Computed values

## monoclinic ZrO₂, C_O-Ga_Zr associate, in its lowest form at each charge
r²SCAN results
remark: its two charges lie on unlike sites or axes; not checked against measurements
(3−/+) CTL above the VBM: 2.67 eV
∂(ε(+1/-3) − E_VBM)/∂P: 20 meV/GPa
pressure coefficient of EC − ε(+1/-3): -19 meV/GPa

## alpha-quartz SiO₂, C_Si-V_O associate, net spin 1 μB at charge +1 and 0 μB at charge 0, in a metastable form at charge 0
r²SCAN results
remark: one charge is never the lowest (negative U); this method missed its lab check
(0/+) CTL above the VBM: 2.57 eV
(0/+) CTL below the CBM: 4.04 eV

## ZnTe (F-43m), Co on Zn's site, net spin 3 μB at charge 0 and 2 μB at charge -1
HISS results
remark: this method missed its lab check
(−/0) CTL above the VBM: 1.73 eV
(−/0) CTL below the CBM: 0.90 eV

## AlAs, Si_Al-V_As associate, in its lowest form at each charge
r²SCAN results
remark: not checked against measurements
(−/0) CTL above the VBM: 1.33 eV
∂(ε(0/-1) − E_VBM)/∂P: -28 meV/GPa
pressure coefficient of EC − ε(0/-1): 9 meV/GPa

## 2H-MoTe₂, Be_Mo defect
HSE results
remark: not converged with the cell's size
(−/0) CTL above the VBM: 0.49 eV
(−/0) CTL below the CBM: 0.72 eV

## single Ni interstitial in densified amorphous SiO₂, mean over cells' lowest sites
DD-PBE0 on r2SCAN geometries results
remark: not checked against measurements; the glass is a bond-switching model; charge or spin leaves the guest in some cells; an electronic state is unsure; this method may prefer other sites
(2+/3+) CTL above the VBM: 0.24 eV

## monoclinic Ga₂O₃, Sr_Ga defect, on the Ga site with 6 O neighbours at a mean 2.00 Å, net spin 2 μB at charge +1 and 1 μB at charge 0, in a metastable form at charge 0
r²SCAN results
remark: the same atoms are lower as another defect; one charge would lose its carrier to a band; this method missed its lab check
(0/+) CTL above the VBM: -0.01 eV
(0/+) CTL below the CBM: 3.03 eV

## GaAs, As_Ga-Mg_Ga associate, in its lowest form at each charge
DD-r2SCAN results
(−/0) CTL above the VBM: 1.04 eV
∂(ε(0/-1) − E_VBM)/∂P: 22 meV/GPa
pressure coefficient of EC − ε(0/-1): 92 meV/GPa

## monoclinic HfO₂ (P2₁/c), Nb_Hf-V_O associate, in its lowest form at each charge
DD-r2SCAN results
remark: not checked against measurements
(0/+) CTL above the VBM: 4.28 eV
∂(ε(+1/0) − E_VBM)/∂P: 12 meV/GPa
pressure coefficient of EC − ε(+1/0): -4 meV/GPa

## Aurivillius-phase Ta₂Bi₂SrO₉ (Cmc2₁), Auᵢ defect
r2SCAN with HSE06 band edges results
remark: a lower state may be missing; spin-orbit coupling matters here, and is left out; less sure for a partly filled d or f shell; the host's gap is unsure
(+/3+) CTL above the VBM: 1.69 eV
(+/3+) CTL below the CBM: 2.08 eV
(−/+) CTL above the VBM: 3.18 eV
(−/+) CTL below the CBM: 0.59 eV

## Co interstitial in a-Y₂Si₂O₇, mean over cells' lowest sites
PBEsol on r2SCAN geometries results
remark: not checked against measurements; a learned potential made the glass
(2+/3+) CTL above the VBM: 0.53 eV
(+/2+) CTL above the VBM: 2.14 eV
(0/+) CTL above the VBM: 2.69 eV
(−/0) CTL above the VBM: 3.40 eV

## cubic Y2O3 (Ia-3), Zr on Y's site, on the Y site with 6 O neighbours at a mean 2.28 Å, net spin 1 μB at charge 0 and 0 μB at charge -1, in a metastable form at charge -1
r²SCAN results
remark: the host itself traps this carrier about as well; this method missed its lab check
(−/0) CTL above the VBM: 4.66 eV
(−/0) CTL below the CBM: 0.01 eV

## B-Nb2O5 (C2/c), Gd on Nb's site
HSE results
remark: the host's gap is unsure; 4f levels left out
(2−/0) CTL above the VBM: 1.33 eV
(2−/0) CTL below the CBM: 2.75 eV

## Al₃GaP₄ (P4̄3m), Cᵢ defect, an ordered alloy
G0W0 from r2SCAN + r2SCAN relaxation energies results
remark: a lower state may be missing; a charge may not be stable; not converged with the cell's size; not checked against measurements
(+/2+) CTL above the VBM: 0.39 eV
(2−/−) CTL above the VBM: 2.25 eV

## zinc-blende SiGe, V_Si-Hᵢ associate, an ordered alloy, net spin 1 μB at charge 0 and 2 μB at charge -1
HSE results
remark: the spin is unsure
(−/0) CTL above the VBM: 0.45 eV
(−/0) CTL below the CBM: 0.65 eV

## zircon-type HfSiO₄, P_Si-Ti_Hf associate, in its lowest form at each charge
HSE results
remark: not checked against measurements
(−/0) CTL above the VBM: 5.89 eV
∂(ε(0/-1) − E_VBM)/∂P: 43 meV/GPa
pressure coefficient of EC − ε(0/-1): -18 meV/GPa

## HfZrO4 (Pc), N on O's site, on the O site with 2 Hf + 2 Zr neighbours at a mean 2.19 Å, net spin 0 μB at charge +5 and 1 μB at charge +4, in a metastable form at charge +5
r²SCAN results
remark: it has rearranged away from the named sites; one charge is never the lowest (negative U); an unsure charge correction; one charge would lose its carrier to a band; a lower structure may be missing; the host itself traps this carrier about as well; this method missed its lab check
(4+/5+) CTL above the VBM: -0.36 eV
(4+/5+) CTL below the CBM: 4.83 eV

## two adjacent substitutional C atoms on S sites within the same S layer of suspended single-layer 2H-WS₂
HSE results
remark: such values missed their lab check
(0/+) CTL above the VBM: -0.21 eV
(0/+) CTL below the CBM: 2.57 eV
ε(+1/0) vs. vacuum: -6.32 eV
(−/0) CTL above the VBM: 1.34 eV
(−/0) CTL below the CBM: 1.02 eV
ε(0/-1) vs. vacuum: -4.77 eV

## Si, Al_Si-B_Si associate, net spin 0 μB at charge 0 and 1 μB at charge -1
HSE results
(−/0) CTL above the VBM: 0.08 eV
(−/0) CTL below the CBM: 1.06 eV

## alpha-TeO2 (P41212), Ca on Te's site
r2SCAN with HSE06 band edges results
remark: the host's gap may be too narrow; the carriers probably lie mostly on the host's atoms
(2−/0) CTL above the VBM: 1.26 eV
(2−/0) CTL below the CBM: 2.91 eV

## cubic diamond (C), Sn_C-V_C associate, net spin 2 μB at charge 0 and 1 μB at charge -1
HISS results
remark: this method missed its lab check
(−/0) CTL above the VBM: 2.55 eV
(−/0) CTL below the CBM: 3.47 eV

## MgZnSe2 (P-4m2), S on Se's site, an ordered alloy
DD-RSH-CAM results
remark: a charge may not be stable
(0/2+) CTL above the VBM: 0.07 eV
(0/2+) CTL below the CBM: 3.68 eV

## Al_S defect in a free-standing 1T-HfS₂ monolayer
HSE results
remark: such values missed their lab check
(+/2+) CTL above the VBM: 1.46 eV
(+/2+) CTL below the CBM: 0.72 eV
ε(+2/+1) vs. vacuum: -5.59 eV

## N_O in amorphous Ga-Zn oxide (Ga:Zn = 1:1), mean over sites
r²SCAN results
remark: a learned potential made the glass; not checked against measurements, and a related check on crystals missed
(−/+) CTL above the VBM: 0.55 eV

## Mo dissolved interstitially in a-SiCN:H with 21% H, mean over cells' lowest sites
r2SCAN+rVV10 on r2SCAN geometries results
remark: not checked against measurements; the glass is a bond-switching model; the guest binds to a flaw of the glass in some cells
(+/3+) CTL above the VBM: 0.08 eV
(0/+) CTL above the VBM: 0.36 eV

## Al₂SbAs (P4̄m2), Ti_Al defect, an ordered alloy
r2SCAN+rVV10 with HSE06 band edges results
remark: spin-orbit coupling matters here, and is left out; less sure for a partly filled d or f shell; a charge may not be stable; this method missed its lab check
(−/0) CTL above the VBM: 1.33 eV
(−/0) CTL below the CBM: 0.00 eV

## GaP, Pd_Ga defect
G0W0 from r2SCAN + r2SCAN relaxation energies results
remark: less sure for a partly filled d or f shell; a charge may not be stable; not converged with the cell's size; not checked against measurements
(3−/2−) CTL above the VBM: 2.25 eV

## β-Si₃N₄, C_Si-Hf_Si associate, net spin 0 μB at charge -2 and 1 μB at charge -3
HSE results
remark: it has rearranged away from the named sites
(3−/2−) CTL above the VBM: 4.68 eV
(3−/2−) CTL below the CBM: 1.09 eV

## AlGa₇As₈ (F4̄3m), Kᵢ defect, an ordered alloy
HSE06 + a hydrogenic model with r2SCAN's band mass results
remark: a lower state may be missing; spin-orbit coupling matters here, and is left out; this method missed its lab check
(0/+) CTL above the VBM: 1.48 eV
(0/+) CTL below the CBM: 0.00 eV

## B₄C (Cm), Auᵢ defect
G0W0 from r2SCAN + r2SCAN relaxation energies results
remark: a lower state may be missing; spin-orbit coupling matters here, and is left out; less sure for a partly filled d or f shell; the host's gap may be too narrow; not converged with the cell's size; not checked against measurements
(3−/2−) CTL above the VBM: 2.66 eV

## free-standing 2H-MoS₂ monolayer containing Si_Mo beside V_S
dielectric-dependent range-separated hybrid r2SCAN results
remark: such values missed their lab check
(0/+) CTL above the VBM: 0.57 eV
(0/+) CTL below the CBM: 2.19 eV
ε(+1/0) vs. vacuum: -6.09 eV
(−/0) CTL above the VBM: 1.82 eV
(−/0) CTL below the CBM: 0.94 eV
ε(0/-1) vs. vacuum: -4.84 eV

## wurtzite AlN (P63mc), Ga on Al's site next to a vacancy of N, net spin 1 μB at charge 0 and 0 μB at charge -1, in a metastable form at charge 0
HISS results
remark: this method missed its lab check
(−/0) CTL above the VBM: 5.08 eV
(−/0) CTL below the CBM: 1.53 eV